{"compound": "LaSrNaF6", "space_group": "P3, trigonal", "system": "neutral hydrogen interstitial (H_{i}), 27-atom cell", "method": "PBEsol", "maximum atomic displacement in the host lattice [Å]": 0.318}
{"compound": "Y2Ni2Sn", "system": "(100) film, about 7 Å thick (on the ordered crystal's own axes), with Pt for the outermost Ni", "method": "PBEsol", "near-Fermi-level density of states (DOS, window half-width ≈ 0.2 eV) [states/eV per atom]": 0.645}